As measured, ZrN (Fm-3m) has a linear thermal expansion coefficient of 7.24 10⁻⁶/K (293 to 1373 K, 4.4% porosity). rock salt ZrN (Fm3̄m) was studied in r²SCAN, where its αV/3 at 300 K equals 6.7 10⁻⁶/K, its mean coefficient of linear thermal expansion from 300 to 1000 K equals 7.9 10⁻⁶/K, its fully quasi-harmonic thermal expansion coefficient at 300 K equals 6.9 10⁻⁶/K, its thermodynamic Gruneisen parameter (300 K) equals 1.87, its thermal pressure coefficient at 300 K equals 5.2 MPa/K and its zero-point volume expansion equals 0.59 % of volume. Within r²SCAN, FeB-type HfSi (Pnma) is found to have an αV/3 at 300 K of 7.4 10⁻⁶/K, a mean coefficient of linear thermal expansion from 300 to 1000 K of 8.1 10⁻⁶/K, a fully quasi-harmonic thermal expansion coefficient at 300 K of 7.7 10⁻⁶/K, a thermodynamic Gruneisen parameter (300 K) of 1.61, a thermal pressure coefficient at 300 K of 3.5 MPa/K and a zero-point volume expansion of 0.42 % of volume. Within r²SCAN+rVV10, stannite Cu2ZnSiTe4 (I-42m) is found to have an αV/3 at 300 K of 9.1 10⁻⁶/K, a mean coefficient of linear thermal expansion from 300 to 1000 K of 9.6 10⁻⁶/K, a fully quasi-harmonic thermal expansion coefficient at 300 K of 9.6 10⁻⁶/K, a thermodynamic Gruneisen parameter (300 K) of 1.07, a thermal pressure coefficient at 300 K of 1.6 MPa/K and a zero-point volume expansion of 0.42 % of volume. Within r²SCAN, PtIn₆Ge₂O₉ (Fm3̄m) is found to have an αV/3 at 300 K of 9.5 10⁻⁶/K, a mean coefficient of linear thermal expansion from 300 to 1000 K of 10.6 10⁻⁶/K, a fully quasi-harmonic thermal expansion coefficient at 300 K of 10.0 10⁻⁶/K, a thermodynamic Gruneisen parameter (300 K) of 1.65, a thermal pressure coefficient at 300 K of 3.9 MPa/K and a zero-point volume expansion of 0.62 % of volume. Within r²SCAN+rVV10, MgCd₇Te₈ (F4̄3m) is found to have an αV/3 at 300 K of 4.7 10⁻⁶/K, a mean coefficient of linear thermal expansion from 300 to 1000 K of 5.0 10⁻⁶/K, a fully quasi-harmonic thermal expansion coefficient at 300 K of 4.9 10⁻⁶/K, a thermodynamic Gruneisen parameter (300 K) of 0.51, a thermal pressure coefficient at 300 K of 0.59 MPa/K and a zero-point volume expansion of 0.28 % of volume. ilmenite-type ZnGeO₃ (R3̄) was studied in r²SCAN, where its αV/3 at 300 K equals 8.5 10⁻⁶/K, its mean coefficient of linear thermal expansion from 300 to 1000 K equals 10.0 10⁻⁶/K, its fully quasi-harmonic thermal expansion coefficient at 300 K equals 8.9 10⁻⁶/K, its thermodynamic Gruneisen parameter (300 K) equals 1.52, its thermal pressure coefficient at 300 K equals 4.7 MPa/K and its zero-point volume expansion equals 0.76 % of volume. Within r²SCAN+U, Gd₂Mo₂O₇ (I4₁/a) is found to have an αV/3 at 300 K of 9.2 10⁻⁶/K, a mean coefficient of linear thermal expansion from 300 to 1000 K of 10.3 10⁻⁶/K, a fully quasi-harmonic thermal expansion coefficient at 300 K of 9.9 10⁻⁶/K, a thermodynamic Gruneisen parameter (300 K) of 2.03, a thermal pressure coefficient at 300 K of 5.2 MPa/K and a zero-point volume expansion of 0.61 % of volume. Within r²SCAN, CdZn₃S₄ (P4̄3m) is found to have an αV/3 at 300 K of 6.9 10⁻⁶/K, a mean coefficient of linear thermal expansion from 300 to 1000 K of 7.7 10⁻⁶/K, a fully quasi-harmonic thermal expansion coefficient at 300 K of 7.1 10⁻⁶/K, a thermodynamic Gruneisen parameter (300 K) of 0.83, a thermal pressure coefficient at 300 K of 1.5 MPa/K and a zero-point volume expansion of 0.50 % of volume.